DFT results

At the r²SCAN+D3(BJ)-ATM level, a (10$\bar{1}$0)-oriented surface of Ag$_{2}$AlInSc$_{4}$ (R$\bar{3}$m) (d$_{slab}$ = 4.2 Å) (remark: doubtful: it includes the strain energy of another functional's geometry) shows a specific surface energy of 1.55 J/m².
According to GGA-PBEsol, a (100)-oriented surface of FH$_{3}$K$_{4}$ (I4/mmm) (d$_{slab}$ = 5.5 Å) has a specific surface energy of 0.15 J/m².
According to PBEsol+D3, the (010) surface of AgInSe2 (Pna21) (17.1 Å film) (remark: doubtful: it includes the strain energy of another functional's geometry) has a specific surface energy of 0.51 J/m².
According to GGA-PBEsol, a (001)-oriented surface of pyrite palladium dinitride (d$_{slab}$ = 7.3 Å) (remark: doubtful: the cells may differ in a second way, such as a distortion that only some of them made, so their differences needn't come from the stated change) has a specific surface energy of -0.61 J/m².
According to r²SCAN, the (10-10) surface of LaRhGa (P-62m) (6.1 Å film) has a specific surface energy of 1.11 J/m².
At the r²SCAN+rVV10 level, the (10-10) surface of MoNiAs (P-62m) (20.6 Å film) (remark: doubtful: it includes the strain energy of another functional's geometry) shows a specific surface energy of 2.15 J/m².
According to r²SCAN, a (101)-oriented surface of AlGa$_{4}$La$_{5}$ (P4/mmm) (d$_{slab}$ = 3.6 Å) has a specific surface energy of 1.10 J/m².
At the HSE12s level, a (010)-oriented surface of NiYZn$_{3}$ (P2$_{1}$/m) (d$_{slab}$ = 6.0 Å) (remark: doubtful: it includes the strain energy of another functional's geometry) shows a specific surface energy of 1.20 J/m².
According to HSEsol+SOC, a (100)-oriented surface of AgAu$_{2}$In (I$\bar{4}$m2) (d$_{slab}$ = 8.2 Å) (remark: doubtful: it includes the strain energy of another functional's geometry) has a specific surface energy of 1.15 J/m².
According to optB88-vdW, a (101)-oriented surface of CoSb$_{2}$Y (P4/nmm) (d$_{slab}$ = 7.8 Å) (remark: doubtful: it includes the strain energy of another functional's geometry) has a specific surface energy of 0.97 J/m².
According to DFT-LDA, the (11-20) surface of Y2PtTe (R3m) (12.4 Å film) (remark: doubtful: it includes the strain energy of another functional's geometry) has a specific surface energy of 1.15 J/m².
At the r²SCAN level, a (010)-oriented surface of Al$_{2}$Ge$_{2}$Sr$_{3}$ (Immm) (d$_{slab}$ = 12.0 Å) shows a specific surface energy of 0.91 J/m².